{"formula": "Cs₄Pa₃O₁₀", "sg": "#139", "case": "for T = 600 K", "xc": "r2SCAN meta-GGA", "frequency below which phonons contribute 50% of κL [1/cm]": 62, "frequency below which phonons contribute 90% of κL [1/cm]": 297}
{"formula": "Ba₃Cu₂Zn₂As₄", "sg": "#164", "case": "for T = 300 K", "xc": "r2SCAN+rVV10", "frequency below which phonons contribute 50% of κL [1/cm]": 43, "frequency below which phonons contribute 90% of κL [1/cm]": 98}
{"formula": "In₂MoO₆", "sg": "#136", "case": "for T = 300 K", "xc": "r2SCAN meta-GGA", "frequency below which phonons contribute 50% of κL [1/cm]": 73, "frequency below which phonons contribute 90% of κL [1/cm]": 178}
{"formula": "Ba₃Mg₂Cu₂Sb₄", "sg": "#164", "case": "for T = 300 K", "xc": "r2SCAN+rVV10", "frequency below which phonons contribute 50% of κL [1/cm]": 50, "frequency below which phonons contribute 90% of κL [1/cm]": 98}
{"formula": "bowieite (Rh₂S₃)", "case": "for T = 300 K", "xc": "r2SCAN meta-GGA", "frequency below which phonons contribute 50% of κL [1/cm]": 83, "frequency below which phonons contribute 90% of κL [1/cm]": 136}
{"formula": "AgCuCdSiTe4", "sg": "I-4", "case": "at 300 K", "xc": "r2SCAN+rVV10", "frequency below which phonons contribute 50% of κL [1/cm]": 20, "frequency below which phonons contribute 90% of κL [1/cm]": 77}
{"formula": "SrZrTeO6", "sg": "P-31c", "case": "at 600 K", "xc": "r2SCAN meta-GGA", "frequency below which phonons contribute 50% of κL [1/cm]": 57, "frequency below which phonons contribute 90% of κL [1/cm]": 203}
{"formula": "Sm3NiAlS7", "sg": "P63", "case": "at 300 K", "xc": "r2SCAN meta-GGA", "frequency below which phonons contribute 50% of κL [1/cm]": 36, "frequency below which phonons contribute 90% of κL [1/cm]": 84}
{"formula": "MgZnV₄O₁₀", "sg": "#38", "case": "for T = 600 K", "xc": "r2SCAN+U", "frequency below which phonons contribute 50% of κL [1/cm]": 68, "frequency below which phonons contribute 90% of κL [1/cm]": 600}
{"formula": "Y₃InS₆", "sg": "#58", "case": "for T = 600 K", "xc": "r2SCAN meta-GGA", "frequency below which phonons contribute 50% of κL [1/cm]": 58, "frequency below which phonons contribute 90% of κL [1/cm]": 163}
{"formula": "CdAlAsSe", "sg": "R3m", "case": "at 300 K", "xc": "r2SCAN+rVV10", "frequency below which phonons contribute 50% of κL [1/cm]": 54, "frequency below which phonons contribute 90% of κL [1/cm]": 116}
{"formula": "Cr₄SnS₈", "sg": "#216", "case": "for T = 600 K", "xc": "r2SCAN meta-GGA", "frequency below which phonons contribute 50% of κL [1/cm]": 55, "frequency below which phonons contribute 90% of κL [1/cm]": 113}
{"formula": "MnZrTe₃", "sg": "#11", "case": "for T = 300 K", "xc": "r2SCAN+rVV10", "frequency below which phonons contribute 50% of κL [1/cm]": 35, "frequency below which phonons contribute 90% of κL [1/cm]": 108}
{"formula": "Ca₂RhSbO₆", "sg": "#14", "case": "for T = 300 K", "xc": "r2SCAN meta-GGA", "frequency below which phonons contribute 50% of κL [1/cm]": 83, "frequency below which phonons contribute 90% of κL [1/cm]": 235}
{"formula": "Zn2Sn3O8", "sg": "C2/m", "case": "at 600 K", "xc": "r2SCAN meta-GGA", "frequency below which phonons contribute 50% of κL [1/cm]": 57, "frequency below which phonons contribute 90% of κL [1/cm]": 134}
{"formula": "Bi₃(TeO₆)(BO₃)", "sg": "#173", "case": "for T = 600 K", "xc": "r2SCAN meta-GGA", "frequency below which phonons contribute 50% of κL [1/cm]": 34, "frequency below which phonons contribute 90% of κL [1/cm]": 149}
{"formula": "CaAg2P4O12", "sg": "P4/nbm", "case": "at 600 K", "xc": "r2SCAN meta-GGA", "frequency below which phonons contribute 50% of κL [1/cm]": 100, "frequency below which phonons contribute 90% of κL [1/cm]": 581}
{"formula": "Cu(OH)F", "sg": "#14", "case": "for T = 300 K", "xc": "r2SCAN+rVV10", "frequency below which phonons contribute 50% of κL [1/cm]": 58, "frequency below which phonons contribute 90% of κL [1/cm]": 133}
{"formula": "AgInW₂O₈", "sg": "#15", "case": "for T = 300 K", "xc": "r2SCAN meta-GGA", "frequency below which phonons contribute 50% of κL [1/cm]": 50, "frequency below which phonons contribute 90% of κL [1/cm]": 237}
{"formula": "CuF₃", "sg": "#167", "case": "for T = 600 K", "xc": "r2SCAN meta-GGA", "frequency below which phonons contribute 50% of κL [1/cm]": 91, "frequency below which phonons contribute 90% of κL [1/cm]": 267}
{"formula": "Ag6TaNbS8", "sg": "P-4m2", "case": "at 300 K", "xc": "r2SCAN+rVV10", "frequency below which phonons contribute 50% of κL [1/cm]": 22, "frequency below which phonons contribute 90% of κL [1/cm]": 44}
{"formula": "ThP₂S₆", "sg": "#84", "case": "for T = 600 K", "xc": "r2SCAN+rVV10", "frequency below which phonons contribute 50% of κL [1/cm]": 28, "frequency below which phonons contribute 90% of κL [1/cm]": 69}
{"formula": "MnGa", "sg": "R-3m", "case": "at 600 K", "xc": "r2SCAN meta-GGA", "frequency below which phonons contribute 50% of κL [1/cm]": 46, "frequency below which phonons contribute 90% of κL [1/cm]": 150}
{"formula": "pyrochlore Hg₂Ni₂OF₆", "case": "for T = 300 K", "xc": "r2SCAN+U", "frequency below which phonons contribute 50% of κL [1/cm]": 40, "frequency below which phonons contribute 90% of κL [1/cm]": 255}
{"formula": "HfSeS", "sg": "P21/m", "case": "at 300 K", "xc": "r2SCAN+rVV10", "frequency below which phonons contribute 50% of κL [1/cm]": 41, "frequency below which phonons contribute 90% of κL [1/cm]": 104}
{"formula": "Sr₄SbAsO", "sg": "#107", "case": "for T = 300 K", "xc": "r2SCAN+rVV10", "frequency below which phonons contribute 50% of κL [1/cm]": 43, "frequency below which phonons contribute 90% of κL [1/cm]": 195}
{"formula": "SrVO₃", "sg": "#2", "case": "for T = 300 K", "xc": "r2SCAN+U", "frequency below which phonons contribute 50% of κL [1/cm]": 63, "frequency below which phonons contribute 90% of κL [1/cm]": 497}
{"formula": "In6IrO12", "sg": "R-3", "case": "at 600 K", "xc": "r2SCAN meta-GGA", "frequency below which phonons contribute 50% of κL [1/cm]": 45, "frequency below which phonons contribute 90% of κL [1/cm]": 190}
{"formula": "Co(VO)₂(PO₄)₂", "sg": "#14", "case": "for T = 300 K", "xc": "r2SCAN+U", "frequency below which phonons contribute 50% of κL [1/cm]": 68, "frequency below which phonons contribute 90% of κL [1/cm]": 254}
{"formula": "Na₃Mg₂P₅O₁₆", "sg": "#13", "case": "for T = 600 K", "xc": "r2SCAN meta-GGA", "frequency below which phonons contribute 50% of κL [1/cm]": 66, "frequency below which phonons contribute 90% of κL [1/cm]": 536}
{"formula": "SrCaZnSbAs", "sg": "#36", "case": "for T = 600 K", "xc": "r2SCAN+rVV10", "frequency below which phonons contribute 50% of κL [1/cm]": 41, "frequency below which phonons contribute 90% of κL [1/cm]": 129}
{"formula": "IrS₂", "sg": "#62", "case": "for T = 600 K", "xc": "r2SCAN meta-GGA", "frequency below which phonons contribute 50% of κL [1/cm]": 79, "frequency below which phonons contribute 90% of κL [1/cm]": 143}